First-principles data

LAK ΔSCF on r2SCAN geometries gives amorphous In-Ga-Zn oxide (In:Ga:Zn = 2:1:3) (defect-free, quenched sample 6) (remark: such values missed their lab check; a learned potential made the glass) a shift in the average binding-energy separation (O 1s minus In 3d) with respect to crystalline In2O3 of 0.07 eV, a change in the average O 1s − Ga 2p binding energy difference relative to crystalline β-Ga2O3 of -0.52 eV and a shift in the average binding-energy separation (O 1s minus Zn 2p) with respect to crystalline ZnO of -0.48 eV.

LAK ΔSCF on r2SCAN geometries predicts that a-In–Ga–Zn–O with cation ratio In:Ga:Zn = 1:4:1 (defect-free, quenched sample 5) (remark: such values missed their lab check; a learned potential made the glass) has a shift in the average binding-energy separation (O 1s minus In 3d) with respect to crystalline In2O3 of 0.11 eV, a change in the average O 1s − Ga 2p binding energy difference relative to crystalline β-Ga2O3 of -0.23 eV and a shift in the average binding-energy separation (O 1s minus Zn 2p) with respect to crystalline ZnO of -0.20 eV.

HSE06 ΔSCF on r2SCAN geometries gives indium gallium oxide (amorphous, 1 In per 5 Ga) (defect-free, quenched sample 7) (remark: such values missed their lab check; a learned potential made the glass) a shift in the average binding-energy separation (O 1s minus In 3d) with respect to crystalline In2O3 of 0.09 eV and a change in the average O 1s − Ga 2p binding energy difference relative to crystalline β-Ga2O3 of -0.19 eV.

r2SCAN ΔSCF gives indium zinc oxide (amorphous, 1 In per 2 Zn) (defect-free, quenched sample 6) (remark: such values missed their lab check; a learned potential made the glass) a shift in the average binding-energy separation (O 1s minus In 3d) with respect to crystalline In2O3 of -0.05 eV and a shift in the average binding-energy separation (O 1s minus Zn 2p) with respect to crystalline ZnO of -0.50 eV.